Simulation summary

- LaZnGa3 (I4mm), Ge substituting for Ga (5-fold site), 1 in 15: WC (remark: doubtful: it includes the strain energy of another functional's geometry) substitution energy E_sub 0.3 eV
- intermetallic Ti3Ni (Pm-3n), Co_Ni defect, 1 out of 8: r2SCAN substitution energy E_sub 0.5 eV
- hafnium tantalum gallium carbide HfTaGaC (P-3m1), In_Ga defect, 1 out of 8: PBEsol substitution energy E_sub 0.5 eV
- AlB2-type ZrB2, W_Zr defect, 1 out of 8: PET-OMAD-S (machine-learned potential) substitution energy E_sub 2.4 eV
- La6 N1 O1 Sn2 (Fm-3m), Ga_Sn defect, 1 out of 8: vdW-DF3-opt2 (remark: doubtful: it includes the strain energy of another functional's geometry) substitution energy E_sub 0.9 eV
- Ge1 S2 Sc3 (P-3m1), Bi_Ge defect, 1 out of 4: HSE06 substitution energy E_sub 0.8 eV
- Cd2 Hg2 S3 Se1 (Pm), P_Se defect, 1 out of 4: r2SCAN substitution energy E_sub 1.7 eV
- tantalum palladium telluride TaPd6Te (P4/mmm), Pt_Pd defect (next to 8 Pd and 4 Ta), 1 out of 24: r2SCAN+rVV10 (remark: doubtful: it includes the strain energy of another functional's geometry) substitution energy E_sub -0.3 eV
- strontium silver oxide SrAgO2 (P4/mmm), Mn_Ag defect, 1 out of 8: r2SCAN substitution energy E_sub -4.0 eV
- zinc aluminum selenide ZnAl2Se4 (I41/amd), Te_Se defect, 1 out of 32: HSE06 (remark: doubtful: it includes the strain energy of another functional's geometry) substitution energy E_sub 1.0 eV
- Mg2 O4 Si1 (Cmc21), Cd_Mg defect (4-fold site), 1 out of 20: HSE06 (remark: doubtful: two programs disagree under PBEsol) substitution energy E_sub 4.1 eV
- magnesium cadmium zinc oxide MgCdZn4O6 (Pm), Li_Mg defect, 1 out of 4: WC (remark: doubtful: it includes the strain energy of another functional's geometry) substitution energy E_sub 3.0 eV
- Ga2 Se2 Te1 (I41md), Bi_Ga defect, 1 out of 16: MACE-MPA-0 (machine-learned potential) substitution energy E_sub 1.4 eV
- stishovite (SiO2) (P42/mnm), Cd substituting for Si, 1 in 16: SevenNet-l3i5 (machine-learned potential) substitution energy E_sub 9.8 eV
- C1 Si3 (P-6m2), P_C defect, 1 out of 8: BEEF-vdW substitution energy E_sub -1.7 eV
- B1 Ca1 N1 Ru1 (P4/nmm), P_N defect, 1 out of 8: r2SCAN substitution energy E_sub -0.4 eV
- intermetallic Mg4RhCu3 (P4/mmm), Au_Rh defect, 1 out of 4: AM05 (remark: doubtful: it includes the strain energy of another functional's geometry) substitution energy E_sub -0.3 eV
- yttrium ruthenium iodide Y7RuI12 (R-3), Br_I defect (site 1 of 2), 1 out of 24: PBEsol substitution energy E_sub -0.5 eV
- C1 Ge2 La2 Ru2 (C2/m), P_C defect, 1 out of 4: PET-OMat-S (machine-learned potential) substitution energy E_sub -1.1 eV
- intermetallic Nb2Ga3Al3 (P-4m2), Zr_Nb defect, 1 out of 8: r2SCAN (remark: doubtful) substitution energy E_sub -0.2 eV
- In4 S1 Se2 Te3 (Cm), Br_Te defect (site 1 of 3), 1 out of 9: PET-OMat-S (machine-learned potential) (remark: doubtful: it includes the strain energy of another functional's geometry) substitution energy E_sub -1.1 eV
- O9 Te4 (R-3), Zr_Te defect (6-fold site), 1 out of 8: HSE06 (remark: doubtful: it includes the strain energy of another functional's geometry) substitution energy E_sub -3.9 eV
- 4H-SiC, B_C defect (site 2 of 2), 1 out of 16: PBEsol+D3 (remark: doubtful) substitution energy E_sub 2.0 eV
- 4H-ZnS, Bi_S defect (site 2 of 2), 1 out of 16: r2SCAN+rVV10 (remark: doubtful: it includes the strain energy of another functional's geometry) substitution energy E_sub 4.1 eV